{"compound": "β-SnSe", "space_group": "Cmcm, No. 63", "system": "at 0.5 GPa", "observed": "SnSe (Pnma) at ambient pressure: band gap = 0.9 eV (indirect)", "method": "HSE", "theoretical band-gap energy [eV]": 0.44}
{"compound": "Mg3Al2O6", "space_group": "R3m", "method": "MACE-MPA-0 (machine-learned potential)", "volume per atom [Å³ per atom]": 11.0}
{"compound": "hexagonal Bi2 Hf3 Ru1 Zr3", "space_group": "P-62m, No. 189", "method": "SevenNet-l3i5 (machine-learned potential)", "remark": "without LO-TO splitting", "highest Γ-point phonon frequency [cm-1]": 179}
{"compound": "bunsenite (NiO)", "method": "EV93", "remark": "doubtful", "net magnetic moment μ [μB per atom]": 0.97}
{"compound": "orthorhombic Cu2 Fe1 Pd4 Pt2", "space_group": "Imm2, No. 44", "method": "LDA", "theoretical band-gap energy [eV]": 0.00}
{"compound": "double perovskite Cs2AgAuCl6", "space_group": "I4/mmm, No. 139", "system": "+1.6% uniaxial strain along [001]", "method": "rSCAN", "m_e* [m₀]": 0.33}
{"compound": "rhombohedral Bi1 O6 Sb1 Sc2", "space_group": "R3, No. 146", "method": "r²SCAN", "mass per unit volume [g cm⁻³]": 5.921, "a [angstrom]": 5.832, "average distance from the Sc site to its 6 nearest neighbors [angstrom]": 2.136}
{"compound": "hexagonal Fe2 Ge1 La1", "space_group": "P6_3/mmc, No. 194", "method": "optPBE-vdW", "E_f [eV/atom]": -0.26}